First-principles data

Q: What does r²SCAN give for a-HfO₂-Al₂O₃-La₂O₃ (molar ratio 75:16.2:8.8) (remark: a learned potential made the glass)?
A: The low-frequency dielectric constant is 17.4.

Q: What does r2SCAN with HSE06's shift give for a-SiO₂-La₂O₃ (molar ratio 97.4:2.6) (remark: a learned potential made the glass)?
A: The RI at 633 nm is 1.475.

Q: What does r2SCAN+rVV10 give for amorphous Al56Hf29La15 oxynitride with 13% N (remark: a learned potential made the glass)?
A: The mass density is 5.903 g/cm^3, the Young's modulus E is 131 GPa, the mean coordination of the cations is 5.32, the mean bond distance is 2.056 angstrom and the formation energy per atom is -3.18 eV per atom.

Q: What does r2SCAN+rVV10 give for a-Si₀.₃C₀.₃₄N₀.₁₉H₀.₁₇ (2.119 g/cc) (remark: a learned potential made the glass)?
A: The Young's modulus E is 125 GPa, the average CN is 3.42, the mean bond distance is 1.767 angstrom, the formation energy per atom is -0.101 eV per atom and the pressure (p) is -2.0 GPa.

Task: estimate the r2SCAN with HSE06's shift result for a-SiO₂-MgO-P₂O₅ (molar ratio 58.8:28.2:13) (remark: a learned potential made the glass).
Answer: calculated Tauc gap energy ET 7.00 eV and RI at 633 nm 1.502

Task: estimate the r2SCAN with HSE06's shift result for a-Se₅₈Si₂₃Ge₁₉ (remark: a learned potential made the glass; this method failed a lab check: Tauc gap, between like materials).
Answer: calculated Tauc gap energy ET 1.60 eV

Task: estimate the r2SCAN with HSE06's shift result for a-In₂O₃-SnO₂-Ga₂O₃ (30.1 mol% In₂O₃ and 16.9 mol% Ga₂O₃, balance SnO₂) (remark: a learned potential made the glass).
Answer: RI at 633 nm 2.066

Task: estimate the r2SCAN with HSE06's shift result for a-HfO₂-Y₂O₃-MgO-Al₂O₃ (molar ratio 70.9:10.9:14.9:3.4) (remark: a learned potential made the glass).
Answer: calculated Tauc gap energy ET 5.56 eV and RI at 633 nm 2.010

Task: estimate the r2SCAN with HSE06's shift result for a-SiO₂-Al₂O₃-ZrO₂ (molar ratio 64:14.3:21.7) (remark: a learned potential made the glass).
Answer: calculated Tauc gap energy ET 5.88 eV and RI at 633 nm 1.653

Task: estimate the r2SCAN+rVV10 result for a-SiO₂-BaO-B₂O₃ (molar ratio 59.6:34:6.4) (remark: a learned potential made the glass).
Answer: mean bond distance 2.176 angstrom and formation energy per atom -3.07 eV per atom

Task: estimate the r2SCAN with HSE06's shift result for a-HfO₂-Ta₂O₅-SiO₂-Al₂O₃ (molar ratio 69.4:11.8:12.9:5.9) (remark: a learned potential made the glass).
Answer: calculated Tauc gap energy ET 5.11 eV and RI at 633 nm 2.007

Q: What does r2SCAN with HSE06's shift give for a-Se₄₅Ge₄₂As₁₃ (remark: a learned potential made the glass)?
A: The RI at 1550 nm is 3.516.

Task: estimate the r2SCAN+rVV10 result for amorphous In61Ga29Si10 oxide (remark: a learned potential made the glass).
Answer: mass density 5.927 g/cm^3, Young's modulus E 99.7 GPa, mean coordination of the cations 5.14, mean bond distance 2.046 angstrom and formation energy per atom -1.97 eV per atom

Task: estimate the r2SCAN+D3 result for a-Ge₃₁Se₂₀.₄S₁₉.₆Si₁₅Sb₁₄ (remark: a learned potential made the glass).
Answer: calculated bandgap energy with band tails omitted 1.38 eV

Task: estimate the r2SCAN+rVV10 result for a-HfO₂-Lu₂O₃ (molar ratio 92.5:7.5) (remark: a learned potential made the glass).
Answer: mass density 9.502 g/cm^3, Young's modulus E 156 GPa, mean coordination of the cations 6.41, mean bond distance 2.125 angstrom and formation energy per atom -3.75 eV per atom

Task: estimate the r²SCAN result for a-In₂O₃-SiO₂ (molar ratio 70.9:29.1) (remark: a learned potential made the glass).
Answer: low-frequency dielectric constant 13.7

Task: estimate the r2SCAN+D3 result for a-Se₆₅As₁₈Ge₁₇ (remark: a learned potential made the glass).
Answer: formation energy per atom -0.113 eV per atom

Task: estimate the r2SCAN with HSE06's shift result for a-HfO₂-Y₂O₃ (molar ratio 79.5:20.5) (remark: a learned potential made the glass).
Answer: calculated Tauc gap energy ET 5.49 eV and RI at 633 nm 2.046

Q: What does r2SCAN with HSE06's shift give for a-Te₇₇Si₂₃ (remark: a learned potential made the glass)?
A: The RI at 1550 nm is 3.307.

Task: estimate the r2SCAN+rVV10 result for a-Ta₂O₅-Al₂O₃-BaO (molar ratio 42.7:28.2:29.1) (remark: a learned potential made the glass).
Answer: mass density 6.211 g/cm^3, Young's modulus E 84.0 GPa, mean coordination of the cations 5.72, mean bond distance 2.142 angstrom and formation energy per atom -3.17 eV per atom

Q: What does r2SCAN+rVV10 give for a-Si₀.₈₉Al₀.₁₁O₀.₉₉N₀.₆₃ (remark: a learned potential made the glass)?
A: The mass density is 2.725 g/cm^3, the Young's modulus E is 147 GPa, the mean coordination of the cations is 3.99, the mean bond distance is 1.692 angstrom and the formation energy per atom is -2.14 eV per atom.

Task: estimate the r²SCAN result for a-SiO₂-Y₂O₃ (molar ratio 95.3:4.7) (remark: a learned potential made the glass).
Answer: low-frequency dielectric constant 4.96

Q: What does r²SCAN give for a-Hf₀.₅Lu₀.₃₉Si₀.₁₁O₁.₄₇N₀.₂₂ (remark: a learned potential made the glass)?
A: The low-frequency dielectric constant is 17.7.

Task: estimate the r2SCAN+rVV10 result for amorphous As45Se33Te17S5 (remark: a learned potential made the glass).
Answer: mass density 4.612 g/cm^3, Young's modulus E 15.8 GPa, average CN 2.46, mean bond distance 2.484 angstrom and formation energy per atom 0.0172 eV per atom

Task: estimate the r2SCAN+rVV10 result for amorphous Si64Al31Ca5 oxynitride with 58% N (remark: a learned potential made the glass).
Answer: mass density 2.932 g/cm^3, Young's modulus E 182 GPa, mean coordination of the cations 4.19, mean bond distance 1.808 angstrom and formation energy per atom -1.91 eV per atom

Q: What does r2SCAN with HSE06's shift give for a-Ge₃₈Se₃₃Ga₂₉ (remark: a learned potential made the glass; this method failed a lab check: Tauc gap, between like materials)?
A: The calculated Tauc gap energy ET is 0.943 eV.

Task: estimate the r²SCAN result for amorphous Y39Ta36Ti25 oxide (remark: a learned potential made the glass).
Answer: low-frequency dielectric constant 21.8

Q: What does r2SCAN+rVV10 give for a-ZnO-In₂O₃-SnO₂ (19.8 mol% SnO₂ and 9.9 mol% In₂O₃, balance ZnO) (remark: a learned potential made the glass)?
A: The mass density is 6.160 g/cm^3, the Young's modulus E is 105 GPa, the mean coordination of the cations is 4.76, the mean bond distance is 2.046 angstrom and the formation energy per atom is -1.65 eV per atom.

Q: What does r2SCAN+rVV10 give for a-Te₅₅Se₃₂Ge₁₃ (remark: a learned potential made the glass)?
A: The mass density is 5.103 g/cm^3, the Young's modulus E is 16.6 GPa, the average CN is 2.36, the mean bond distance is 2.601 angstrom and the formation energy per atom is 0.00380 eV per atom.

Q: What does a learned potential give for a-Si₀.₄₂Mg₀.₃₈Ta₀.₂O₁.₁₇N₀.₃₇?
A: The mass density is 4.137 g/cm^3, the number density (ρN) is 77.90 atoms/nm³ and the average cation CN is 4.571.

Q: What does r2SCAN with HSE06's shift give for a-HfO₂-La₂O₃-TiO₂ (molar ratio 64.4:13:22.6) (remark: a learned potential made the glass)?
A: The calculated Tauc gap energy ET is 4.49 eV and the RI at 633 nm is 2.133.

Q: What does r2SCAN+rVV10 give for a-ZnO-ZrO₂ (molar ratio 71:29) (remark: a learned potential made the glass)?
A: The mass density is 5.550 g/cm^3, the Young's modulus E is 110 GPa, the mean coordination of the cations is 4.83, the mean bond distance is 2.040 angstrom and the formation energy per atom is -2.33 eV per atom.